Simulation summary

Task: estimate the r²SCAN on r²SCAN+rVV10 geometries result for a surface Si atom (bonded to 3 O, and to O of the adsorbate; 2.1 Å below the adsorbate-free surface's top heavy atom) beside reacted CO2 (turned into C2H3O2 (with CH3 from the slab, on Si)) on SiO2 (amorphous, Si-CH3 coverage 4.1 nm⁻²) (coverage = 0.69/nm2) (remark: one small patch, and a learned potential made the glass; other products may be lower).
Answer: Q_Bader of Si (ground state) 3.22 e and q_Bader(Si) with the core hole (hole charge included) 3.47 e

Q: What does RPBE//rev-vdW-DF2 give for SiH3SiH* dissociation into SiH3* + SiH* on the silicon-terminated (210) surface of TiSi (b < c < a setting) (remark: not checked against measurements)?
A: The ΔE_rxn (species adsorbed separately) is 0.23 eV.

Q: What does CCSD(T)//ωB97X-D3(BJ) give for the gas-phase dissociative ionization e⁻ + B(iPr)Cl2 → B(iPr)Cl⁺ + Cl + 2 e⁻ (remark: not checked against measurements)?
A: The reaction threshold energy from thermochemistry at 0 K is 11.69 eV.

Task: estimate the DD-PBE0 on HSE06 geometries result for a Ru_i center in diamond cubic silicon (Fd-3m, No. 227) (charge +1, spin 1/2, about D2d symmetry, nucleus: Si with 4 Si at 2.33 to 2.36 Å, 4.8 Å from the atom with the most spin, mean of 4 alike).
Answer: integrated spin magnetization in the atom's Voronoi volume 0.002 electrons

Task: estimate the r²SCAN result for an O atom (bonded to 1 In and 3 Zn; 3.09 Å from the defect) at an O vacancy holding two H (charge +2; as one H on metal and a hydroxyl; the missing O was bonded to 2 In and 1 Zn; nearest metals In at 2.0 Å, In at 2.3 Å, Zn at 2.7 Å, Ga at 3.4 Å and Ga at 3.6 Å) in amorphous InGaZnO4 (a-InGaZnO4) (remark: not checked against measurements; a learned potential made the glass; the structure isn't a minimum in HSE06; without the cell's charged background, about 0.2 eV higher per unit of positive charge; with the core hole its sign may differ).
Answer: initial-state O 1s binding energy relative to the average for oxygen in the defect-free film 0.20 eV and initial-state ΔBE(O 1s) vs. the same atom without the defect 0.28 eV

Q: What does HSE06-D3(BJ)//r²SCAN+rVV10 with a ωB97M-V cluster correction give for the reaction PH3(g) → PH2* + H* (dissociative adsorption) at two bonded surface atoms (bare Ge and bare Ge) on otherwise H-covered Ge(110) (1.36 nm² cell) (remark: not checked against measurements)?
A: The adsorption energy before reaction (negative if bound) is -0.90 eV and the reaction energy relative to the separated reactants is -1.73 eV.

Q: What does a collision-limit estimate on ωB97M(2)//PBE0-D3(BJ) give for the gas-phase reaction CoCp(CO)(OH2) → CoCp(CO) + H2O (remark: not checked against measurements; a ground state's spin is unsure; at the collision or kT/h limit)?
A: The log10 of the upper-bound first-order rate constant (s⁻¹) in the high-pressure limit at 200 °C is 13.0.

Q: What does LDA give for Al0.75Sc0.25N in the flat-layer P6_3/mmc-type hexagonal structure (planarity imposed), 16.7% of cation sites occupied by Ga (epitaxially strained to the (0001) plane of the wurtzite phase at -2% biaxial strain, single Al28Sc12Ga8N48 SQS) (remark: not checked against measurements)?
A: The lattice parameter a is 3.143 Å and the lattice constant c is 4.606 Å.

Q: What does HSE06 give for a Ti_i center in α-gallium(III) oxide (R-3c, No. 167) (remark: a lower state may be missing; a further charge may be stable; this method missed its lab check)?
A: The lower limit of the stable charge states is 0.00 e.

Task: estimate the r²SCAN+rVV10 result for AlMe3 adsorbed on a free monolayer of WSe2 (coverage 0.66 per nm², intact) (remark: not checked against measurements; counts from the monomer, though the vapour can be largely dimers).
Answer: adsorption energy, negative when adsorption is favourable -0.54 eV

Task: estimate the a collision-limit estimate on CCSD(T)//PBE0-D3(BJ) result for the gas-phase reaction LuCl3 → LuCl2 + Cl (remark: not checked against measurements).
Answer: log10 of the upper-bound first-order rate constant (s⁻¹) in the high-pressure limit at 200 °C -37.8, log10 of the upper-bound first-order rate constant (s⁻¹) in the high-pressure limit at 300 °C -28.2 and log10 of the upper-bound first-order rate constant (s⁻¹) in the high-pressure limit at 400 °C -21.5

Q: What does r²SCAN+rVV10 give for restructured a-Si3N4 with NH2 and NH groups after substituting Cl for 2.6 NH2 groups per nm² (1.16 nm² surface cell) (remark: one patch of a glass that a learned potential made)?
A: The mean net atomic charge (Bader) of added Cl with 1 Si neighbors is -0.79 e and the mean Cl-Si bond length for added Cl bonded to 1 Si is 2.074 Å.

Task: estimate the r²SCAN+rVV10 result for the reaction Si-O + HCl → Si-Cl + H-O of one molecule with one Si-O bond in a-SiOC (9 at.% C, H-free, Si42C10O64 supercell) (at one 1.68 Å bond picked for a low product, with the attacked Si bonded to 3 O and 1 C, and the leaving O to 2 Si at an angle of 125° to the bond, in the product) (remark: the glass is a bond-switching model).
Answer: partial charge of the attacked silicon from Bader analysis 3.04 e, Bader charge of the leaving oxygen -1.46 e, atoms-in-molecules (AIM) net charge of the molecule's chlorine -0.73 e and net Bader charge on the transferring H 0.64 e

Q: What does CCSD(T) with measured sublimation enthalpies and rev-vdW-DF2's formation energy of the solid give for the reaction Ti(C6H6)2(g) + 3 Al(CH3)3(g) → Al3Ti(s) + 7/2 C6H6(g) + 9 H2(g)?
A: The ΔHr at 298 K is 1.76 eV.

Q: What does B3LYP-D4/C-PCM give for the second transition state in the aqueous cleavage of the Si-O bond of SiH2(OH)-OSiH3 (a cluster model of hydrogen silsesquioxane) by water (helped by H3PO4) (3 further explicit waters, etchant at 1 mol/L, associative path; at this point: Si-O breaks and 4 H transfers)?
A: The Si-O bond distance (bond to the leaving group) is 1.888 Å and the magnitude of the unstable-mode frequency is 583 cm-1.

Q: What does PBE0-D3(BJ) give for the gas-phase reaction Si2H6 + HF → SiH2(SiH3)F + H2 (remark: not checked against measurements; the barrier from the reactants' complex may be much higher)?
A: The one-step activation enthalpy at 298 K relative to the separated reactants is 123.9 kJ/mol and the activation entropy at 298 K and 1 bar for a single step, relative to separated reactants is -117 J/(mol K).